First-principles data

When tetragonal Ta4CoSi [I422, no. 97] (+1.6% [110] uniaxial strain, lateral dimensions fixed) is calculated with r2SCAN (remark: without LO-TO splitting), the highest-frequency Γ mode without LO–TO splitting is 425 1/cm.